First-principles data

Formula; Case; Method; Remark; Result
HfO2 on InGaZnO4 (both amorphous); mean line of the regular In atoms inside the amorphous InGaZnO4 in a stack; PBEsol ΔSCF on HSE06 geometries; one small model of the interface; In 3d XPS chemical shift relative to the free InCl3 molecule (solid referred to the valence band edge of amorphous InGaZnO4, molecule to the vacuum level) -10.25 eV
Al2O3 on In-terminated InP(001); mean line of the regular In atoms inside the InP in a stack; PBEsol ΔSCF on HSE06 geometries; one small model of the interface; In 3d binding energy relative to gas-phase InCl3 (solid referenced to the InP valence band maximum, gas to the vacuum level) -9.26 eV
fully strained In0.5Ga0.5P on (001) GaAs; mean line of the regular In atoms inside the In0.5Ga0.5P in a stack; PBEsol ΔSCF on HSE06 geometries; "one small model of the interface; the alloy is an ordered stand-in"; In 3d binding energy relative to gas-phase InCl3 (solid referenced to the GaAs valence band maximum, gas to the vacuum level) -8.95 eV
HfO2 on indium-terminated (001) InAs; mean line of the regular In atoms inside the InAs in a stack; PBEsol ΔSCF on HSE06 geometries; one small model of the interface; In 3d binding energy relative to gas-phase InCl3 (solid referenced to the InAs valence band maximum, gas to the vacuum level) -9.03 eV
Al2O3 on In-terminated InAs(001); mean line of the regular In atoms inside the InAs in a stack; PBEsol ΔSCF on HSE06 geometries; one small model of the interface; In 3d binding energy relative to gas-phase InCl3 (solid referenced to the InAs valence band maximum, gas to the vacuum level) -9.03 eV